First-principles data

compound & space group & case & theory & remark & result \\
\hline
monoclinic TeSe$_{5}$ & C2, #5 & - & PET-OMAD-S (machine-learned potential) & - & volume 25.3 Å³/atom \\
PtNiCuAl3 & P3m1 & +2.4% uniaxial strain along [1-100] & GGA-PBEsol & - & density of states within about 0.2 eV of the Fermi level 0.253 states/eV per atom; Drude plasma energy (mean over directions) 6.112 eV; resistivity times mean free path, ρλ (mean over directions) 11.75 10⁻¹⁶ Ω m²; uniaxial stress, positive in tension 2.835 GPa \\
trigonal Ti$_{6}$O & P$\bar{3}$1m, #162 & - & GFN1-xTB (tight binding) & without LO-TO splitting & top optical phonon 316 cm-1 \\
triclinic HfNb$_{3}$PdIn & P1, #1 & - & PET-MAD-S 1.6 (machine-learned potential) & without LO-TO splitting & top optical phonon 214 cm-1 \\
ScRhAu2 & P4/mmm & -3% uniaxial strain along [110] & r2SCAN meta-GGA & - & density of states within about 0.2 eV of the Fermi level 0.117 states/eV per atom; uniaxial stress, positive in tension -5.811 GPa \\
trigonal Ca$_{3}$Zn$_{3}$S$_{5}$Se & P3m1, #156 & - & r2SCAN meta-GGA & - & lowest optical phonon at the zone centre (negative if imaginary) -25.17 cm⁻¹; mean electronic relative permittivity 4.572; long-wavelength refractive index (mean over directions) 2.138; birefringence (extraordinary less ordinary index) -0.096 \\
trigonal RbCu$_{3}$SSe & P3m1, #156 & - & DFT-LDA & - & mean electron mass 0.42 m_e \\
monoclinic KHBrI & Pm, #6 & - & HSE06 hybrid DFT & - & calculated smallest direct gap 4.905 eV \\